Computed values

crystal & space group & case & functional & remark & result \\
\hline
Mg3ZrPt2 & Pmc21 & - & r2SCAN-L & - & mean density of states in a window of roughly ±0.4 eV centred on E$_F$ 0.518 states/eV per atom \\
Au$_4$Ca$_3$In$_2$Zn$_2$ & P$\bar{3}$m1, #164 & neutral In-on-Au antisite defect (3-fold site), 33-atom cell & DFT-PBEsol & - & mean outward displacement of first-shell atoms from the defect site 0.021 Å; maximum atomic displacement in the host lattice 0.444 Å \\
AuBiSr & P6$_3$/mmc, #194 & neutral missing Au atom, 24-atom cell & DFT (r2SCAN) & - & theoretical gap between the highest occupied and lowest unoccupied levels 0.000 eV \\
Ge$_4$IrPd$_2$Pt & Pm, #6 & - & DFT (LDA) & doubtful: it includes the strain energy of another functional's geometry & formation enthalpy -0.48 eV/atom \\
AlInN$_4$Sc$_2$ & P4mm, #99 & (110) surface, 8.9 Å film & HISS & - & theoretical band gap 2.56 eV \\
MnPt$_2$Sn$_4$ & R$\bar{3}$m, #166 & Co at the Pt position, 1 in 8 & vdW-DF-C09 & - & mean density of states in a window of roughly ±0.4 eV centred on E$_F$ 0.421 states/eV per atom; spin polarisation in the vicinity of the Fermi level -12.44 %; net μ$_{spin}$ per cell 14.14 μ_B; maximum spin magnetic moment on a single atom 3.563 μ_B \\
Al$_2$FeLaO$_6$ & R3, #146 & F at the O position (site 1 of 2), 16.7% F & optB88-vdW & not the ground state & net μ$_{spin}$ per cell 4 μ_B; maximum spin magnetic moment on a single atom 3.568 μ_B \\
Ta3Nb3Pt2 & R32 & (10-10) surface, 10.5 Å film & HSE03 & - & theoretical band gap 0.00 eV \\